Computed values

At the DD-PBE0 level, O-vacancy defect in a-In-Ga-Zn-O of metal composition In:Ga:Zn = 2:1:1 (atomic) (N = 171 atoms, sample 3, E$_F$ − E$_{CBM}$ = 0, with respect to ½O$_2$) (remark: a learned potential made the glass; not checked against measurements) shows a formation energy at the most stable site (charge +2) of 2.49 eV and a formation energy at the most stable site (charge 0) of 2.42 eV.
According to rev-vdW-DF2, the elementary step Ni(CH$_2$CHCH$_2$)$_2$* → Ni(CH$_2$CHCH$_2$)* + CH$_2$CHCH$_2$* on NiSi(111) with mixed Ni/Si termination has a Ni-C distance in the transition state (breaking bond) of 2.45 Å, a magnitude of the transition state's imaginary frequency (rigid slab) of 201 cm-1, a net Bader charge on the adsorbate in the transition state of -1.58 e and a zero-point correction to the forward barrier of -0.06 eV.
At the r2SCAN level, a boron-for-silicon substitution next to a fluorine-for-oxygen substitution ($\mathrm{B_{Si}}$–$\mathrm{F_{O}}$) in zircon-type hafnium silicate (charge 0, Cs symmetry, local vibrational mode: the 3rd highest of 3, in a phonon gap) (remark: its lab check passed, but had no case like this) shows a harmonic wavenumber of 723 cm-1, a harmonic wavenumber (¹⁰B in place of ¹¹B at the defect's B) of 740 cm-1 and a harmonic wavenumber (¹⁸O in place of ¹⁶O at an O 1.39 Å from the defect's B) of 715 cm-1.
At the RPBE on r²SCAN+rVV10 geometries level, one Pd adatom on free-standing graphene with an alternating N,O rim-substituted divacancy (4 substituted sites) (remark: not checked against measurements; may not be converged; leaving the opening costs more) shows a barrier to pass through the sheet from its deepest site of 0.11 eV.
At the ωB97M-V//r²SCAN+rVV10 level, the reaction Al(acac)3* → Al vacancy + Al(acac)3(g) at a top Al atom (originally bonded to 3 O and 3 F) on fluorinated α-Al$_2$O$_3$(0001) with 15.3×10¹⁴ F/cm² (A = 1.37 nm² per surface cell) (remark: not checked against measurements; a state may be metastable) shows a desorption energy of the etch product of 1.37 eV.
According to rev-vdW-DF2//r²SCAN+rVV10, the reaction Cl* → Cl(g) (desorption of a radical) at a surface As atom on otherwise clean GaAs(001)-c(4×4)β (a neighbouring As bears nothing, the dimer is the middle one of its block, 1.28 nm² cell) (remark: not checked against measurements; the surface rearranged as it relaxed) has a desorption energy of 1.98 eV.
At the rev-vdW-DF2//r²SCAN+rVV10 level, N$_2$O adsorbed on the clean p(2×2) Si$_{0.5}$Ge$_{0.5}$(100) surface with buckled dimers (intact molecule, surface coverage 0.82 nm^-2) (remark: the same calculation in r2SCAN+rVV10 missed its lab check; one random arrangement of the alloy; at best metastable, as a reacted form is lower in r2SCAN+rVV10) shows an adsorption energy (negative if bound) of -0.23 eV.
According to PBEsol on r²SCAN+rVV10 geometries, substitutional C on the N site at the 180° domain wall lying in the (21-30) plane of wurtzite AlN (IDB* domain wall, kink-to-kink distance 2½ cells, step carried by the kinks already present, charge state q = -1, planar defect density of 1 per 123 Å² of wall) (remark: not checked against measurements; uncorrected for its images' field, which can attract the wall) has a binding energy to the wall (positive if they attract) of 0.010 eV and a size of its energy difference between the two domains of 0.000 eV.
According to ωB97M-V//ωB97X-D3(BJ), the gas-phase reaction MnOBr⁻ → MnO⁻ + Br (remark: not checked against measurements) has a dissociation energy at 0 K of 4.40 eV.
At the B2GP-PLYP-D3(BJ)//ωB97X-D3(BJ) level, gaseous Y(MeCp) (name: (methylcyclopentadienyl)yttrium) (remark: a ground state's spin is unsure) shows an electronic energy of the triplet relative to the singlet of 0.50 eV.
According to r2SCAN, an iridium-for-silicon substitution ($\mathrm{Ir_{Si}}$) in quartz (silica) (space group P3$_2$21) (overall spin moment 0 μB when the defect charge is +1, 1 μB when it is 0, metastable arrangement when it is 0) (remark: this method missed its lab check) has a transition level above valence band (+1/0) of 1.82 eV and a transition level below conduction band (+1/0) of 4.79 eV.
According to rev-vdW-DF2, beta′-molybdenum trioxide (remark: not checked against measurements) has a harmonic free energy of formation at 200 °C (from solid Mo and O2 gas at 1 bar) of -1.708 eV/atom, a harmonic free energy of formation at 300 °C (from solid Mo and O2 gas at 1 bar) of -1.642 eV/atom and a harmonic free energy of formation at 400 °C (from solid Mo and O2 gas at 1 bar) of -1.577 eV/atom.
According to r²SCAN+rVV10, polar orthorhombic (Pca21) Hf0.5Zr0.5O2 with uncompensated vacancies on 3.12% of the O sites (stress-free, one quasi-random Hf16Zr16O62 cell, uniform polarization reversal with the polar and spacer layers swapping roles) (remark: not checked against measurements) has a switching barrier of 64.8 meV per formula unit, an energy of the reversed state relative to the start, with the dopants left in place of 15.8 meV per formula unit and a spontaneous polarization (half the charge switched along c) of 55.0 μC/cm².
According to RPBE//rev-vdW-DF2, SiF$_2$CH$_3$(ads) → SiFCH$_3$(ads) + F(ads) on the Ru(0001) surface (remark: not checked against measurements) has a reaction energy (each species adsorbed separately) of 0.73 eV.
At the RPBE + dilute-defect thermodynamics level, interstitial Ni in Ni2Si (space group Pnma) (Ni-Ni dumbbell on Ni's site, oriented about ⟨010⟩) (remark: not checked against measurements) shows an effective (Arrhenius) formation energy at 300 °C (stoichiometric crystal) of 3.02 eV, an effective (Arrhenius) formation energy at 300 °C (0.2 at.% excess Ni) of 2.75 eV and an effective (Arrhenius) formation energy at 300 °C (0.2 at.% excess Si) of 3.82 eV.
According to PBEsol on r²SCAN geometries, the (111) ISF in ZnTe (zinc telluride) (space group F-43m) has a fault energy of 22.0 mJ/m².
According to RPBE, Pt(111)-supported Mo5 cluster (adsorption only, no surface reaction) (remark: the same calculation in r2SCAN+rVV10 missed its lab check; rests on an intact structure that is metastable against reacting with the surface) has an energy of the heaped or upright form less the flat-lying form of 0.32 eV.
According to ωB97M-V//ωB97X-D3(BJ), gaseous SeH(iPr) (name: hydrido(isopropyl)selenium) has a change in the cation's energy on relaxing from the neutral's geometry of -0.06 eV.
At the r²SCAN+rVV10 level, Si adatom on free-standing monolayer 2H-MoSe$_2$ (remark: the same atoms are lower as another defect; not checked against measurements) shows a formation energy when neutral (from diamond-structure Si) of 3.46 eV.
According to TASK, H-decorated O vacancy near the interface of amorphous SiO$_2$ on amorphous InGaZnO$_4$ (0.3 Å into the a-SiO$_2$ from interface 1) (remark: one site in one model; shallow levels aren't counted; the passivant doesn't stay bonded at the defect; its depth differs with its charge) has a stable charge with the Fermi level at the VBM of amorphous InGaZnO4 of 3 e and a stable charge with the Fermi level at the CBM of amorphous InGaZnO4 of 1 e.
According to r²SCAN+rVV10, a shorted capacitor of polar (Pca21) Hf0.5Zr0.5O2 (001) between W(110) electrodes (8 cation planes thick, ordered alloy, bcc W strained to fit the film, abrupt single-domain model, polarization counted from cubic fluorite, with 1/6 O added for each outermost cation at its top interface, polarized away from the top interface, planes counted from the interface that the polarization points away from) (remark: not checked against measurements) has a mean cation Bader charge in cation plane 1 of 2.50 e, a mean cation Bader charge in cation plane 2 of 2.67 e, a mean cation Bader charge in cation plane 3 of 2.67 e, a mean cation Bader charge in cation plane 4 of 2.67 e, a mean cation Bader charge in cation plane 5 of 2.67 e and a mean cation Bader charge in cation plane 6 of 2.67 e.
According to RPBE//r²SCAN+rVV10, the reaction H2(g) + CH3* → H* + CH4(g) (exchange with a surface group; the molecule's H atom bonds to the surface group's C atom, and the rest of the molecule stays on the surface) at a surface Ga atom on GaN (11-20) surface, otherwise clean (neighbouring N site occupied by H, cell area 1.14 nm²) (remark: not checked against measurements) has a reaction energy (from the separated reactants to the separated products) of 0.00 eV, a reaction energy (from the separated reactants to the adsorbed products, before desorption) of 0.17 eV and a desorption energy of the gaseous product of -0.17 eV.
According to r²SCAN-D4//ωB97X-D3(BJ), the gas-phase dissociative ionization e⁻ + MoOCl2 → MoCl2⁺ + O + 2 e⁻ (remark: not checked against measurements) has a thermochemical threshold energy at 0 K of 15.30 eV.
At the r2SCAN level, Co in place of Si at the CoSi(001) (B20) / TiN(111) (N-terminated) coincidence interface (one antisite atom per 1.15 nm², 6:15 coincidence of surface cells, 0° rotation, TiN strained by 1.5% and -2.4%) (remark: not checked against measurements; an idealized interface, with no sites tried inside the TiN; the host has moments that may be an artifact; the interface was relaxed in a higher electronic state) shows a segregation energy from a substitutional site in bulk CoSi (negative if bound) (most stable site) of -1.31 eV.
According to LAK on r²SCAN geometries, an O atom (bonded to 2 Ga and 1 Zn; 3.40 Å from the defect) at an O vacancy holding one H (charge -1; as H on metal; the missing O was bonded to 1 Ga and 3 Zn; nearest metals Zn at 1.4 Å, Zn at 1.4 Å, Zn at 1.6 Å, Zn at 3.4 Å and Zn at 3.4 Å) in a-InGaZnO (In:Ga:Zn = 1:3:6) (remark: such values missed their lab check; a learned potential made the glass; metals trap two of the electrons, and in HSE06 such forms are almost never as stable as charge +1) has a quadrupole coupling C_Q of ¹⁷O of 4.78 MHz.
According to PBEsol + defect scattering theory, the magnesium interstitial ($\mathrm{Mg_{i}}$) in CoSi$_2$ (cobalt disilicide) (space group Fm-3m) (remark: not checked against measurements; may not be converged with the cell's size) has a residual resistivity in the dilute limit of 1.98 μΩ cm per at.%.
According to HSE06 ΔSCF on r²SCAN+rVV10 geometries, an F atom (bonded to Si, and to Hf of the surface) of intact adsorbed SiF4 on amorphous HfO$_2$ surface at a coverage of 6.7 OH per nm² (adsorption density 0.84 nm⁻²) (remark: not checked against measurements; one small patch, and a learned potential made the glass) has a core-level F 1s binding-energy shift (relative to F bonded to Si in gaseous SiF4) of -4.41 eV.
According to rev-vdW-DF2, B27-titanium monoboride (remark: not checked against measurements) has a harmonic free energy of formation at 200 °C of -0.844 eV/atom, a harmonic free energy of formation at 300 °C of -0.840 eV/atom and a harmonic free energy of formation at 400 °C of -0.836 eV/atom.
According to HSE06-D3(BJ)//r²SCAN+rVV10, the reaction SiH2(g) → SiH2* (addition to dangling bonds; one Si atom bonds to the bare site) at a bare Si atom on 4H-polytype SiC(11-20) otherwise covered by H (neighbouring C site occupied by H, cell area 1.07 nm²) (remark: not checked against measurements; a structure isn't fully relaxed) has a reaction energy (from the separated reactants to the product) of -2.92 eV.
According to r²SCAN+rVV10, the reaction Si-Si + NH3 → Si-NH2 + H-Si of one molecule with one Si-Si bond in hydrogenated amorphous silicon, with 10% H (modelled as H12Si108) (at one 2.36 Å bond picked as typical, with the attacked Si bonded to 4 Si, and the leaving Si to 4 Si at angles of 88°, 102° and 111° to the bond) (remark: this method missed its lab check on reaction energies; a learned potential made the glass; other bonds change too; some cells of the glass have a lower form; the search may have missed a lower form) has a free energy of reaction (each gas at 1 bar, 25 °C) of 2.62 eV, a free energy of reaction (each gas at 1 bar, 400 °C) of 3.25 eV and a free energy of reaction (each gas at 1 bar, 900 °C) of 4.02 eV.
According to HSE06, an O atom (bonded to 2 Si at 1.61 to 1.70 Å with an angle of 129°; 1.6 Å from the defect's centre; 0.2 Å into the Si from the Si/SiO2 interface at the channel's lower face) at a Si dangling bond (backed by two Si and one O) (charge +1; 0.9 Å into the Si from the Si/SiO2 interface at the channel's lower face) in a stack of HfO$_2$/nitrided-SiO$_2$ gate stack on Si(001) (remark: one small model of the interface) has an intrinsic-atomic-orbital (IAO) charge of O (ground state) of -0.84 e.
According to PBEsol, cation–anion codoped Pca2₁ HfO$_2$ (Sc on 3.12% of cation sites, F on 1.56% of anion sites) (zero stress, single Hf$_{31}$ScO$_{63}$F SQS, single domain, axis 1 ∥ long axis, axis 3 ∥ P (fluorite reference)) (remark: not checked against measurements) has a piezoelectric constant d33 of -1.9 pm/V, a piezoelectric constant d31 of -2.6 pm/V, a piezoelectric constant d32 of -1.9 pm/V, a piezoelectric constant d15 of -2.6 pm/V, a piezoelectric constant d24 of 7.2 pm/V and a piezoelectric constant d33,f of a clamped film (along c) of -3.31 pm/V.